DFT results

formula & system & theory & displacement of Zn from the lattice site [Å] \\
\hline
InAs & Zn_In defect, in the q = -1 charge state & r²SCAN & 0.00 \\